monoclinic HfO2 in P21/c, interstitial O, charge 0, at a 3-fold site of O, C1 symmetry, atom: the defect's O, with 1 O and 3 Hf as neighbours / r2SCAN / ωE (stiffest axis, all other atoms clamped): 678 cm⁻¹ / second-highest vibrational wavenumber from the single-atom partial Hessian (all other atoms frozen): 419 cm⁻¹ / Einstein wavenumber along the softest principal axis (all other atoms fixed): 285 cm⁻¹
N(CH3)2 ligand loss, Al(N(CH3)2)Cl2* → AlCl2* + N(CH3)2*, on the Al/Sc-terminated (111) face of Al3Sc / r²SCAN+rVV10//rev-vdW-DF2 (remark: this method puts whole depositions too far uphill) / energy of reaction with all species adsorbed separately: 0.40 eV
silicon (100)-(2×1) surface with one OH group and one hydrogen atom per dimer and the groups lined up on one side of the row, band of the bend of SiH bonded to three Si (4 modes per cell) at the reacting site after the step O-H* + MoO2Cl2 → O-MoO2Cl* + HCl, 1.2 nm² supercell / r²SCAN+rVV10 (remark: the product may have lower forms) / intensity-weighted centroid of the harmonic frequencies: 618 cm⁻¹ / vibrational wavenumber in the harmonic approximation with hydrogen exchanged for deuterium: 456 cm⁻¹
the reaction Mo(acac)* + O* → Mo(CH3C(O)CC(CH3)O)* + OH* on Mo(110), acac: acetylacetonate / harmonic transition-state theory on RPBE//rev-vdW-DF2 (remark: the barrier may be far too high, as the path may not begin at the reactant's lowest pose) / log10 of the forward rate constant in site⁻¹ s⁻¹ at 200 °C and unit coverages: -6.5 / log10 of the forward rate constant in site⁻¹ s⁻¹ at 300 °C and unit coverages: -3.1 / log10 of the forward rate constant in site⁻¹ s⁻¹ at 400 °C and unit coverages: -0.7 / common logarithm of the rate constant of the back reaction in s⁻¹ per site, at 300 °C and unit coverages: 2.5
aqueous Si-O scission with H2PO4⁻ as the etching species (Si(OSiH3)2F-OSiH3 cluster for SiO2), associative pathway, 3 additional explicit waters, etchant concentration 1 mol/L / ωB97M-V/C-PCM//B3LYP-D4 (remark: this method missed its lab check) / overall free-energy barrier ΔG‡ (25 °C, largest climb from the reactants or any earlier minimum): 42.4 kJ/mol / base-10 logarithm of the per-bond Eyring rate in s⁻¹ at 25 °C and an etchant concentration of 1 mol L⁻¹: 5.4
quartz (silicon dioxide) in P3221, F replacing O neighboring Ge replacing Si (F_O–Ge_Si), charge 0, spin 1/2, about C1 symmetry, nucleus: Si with 4 O at 1.60 to 1.61 Å, 3.17 Å from the atom with the most spin / HSE06 (remark: the isotropic part lacks core polarization) / eigenvalue of A(²⁹Si) closest to zero: -4.87 MHz / intermediate-magnitude principal value of the ²⁹Si hyperfine tensor: -5.38 MHz / ²⁹Si HF tensor principal value Aii (largest in magnitude): -9.08 MHz
Al (aluminum) in Fm-3m, constant negative pressure, P = −2 GPa / r2SCAN / a-axis lattice constant: 4.018 Å [expt.: Al (Fm-3m) at ambient pressure: a = 4.04 Å]
interstitial La atom in amorphous hydrogenated silicon carbonitride, a-SiCN:H, containing 39 at.% H, total cell charge 0, mean over cells of the lowest-energy site / r2SCAN (remark: the glass is a bond-switching model) / net atomic charge of La from Bader analysis: 1.59 e / spin moment of the whole cell (N↑ − N↓): 1 μB